First-principles data

## Pd6 Sc1 Zn3 (P2₁/m, #11)
DFT-r2SCAN results
formation energy per atom: -0.7 eV atom⁻¹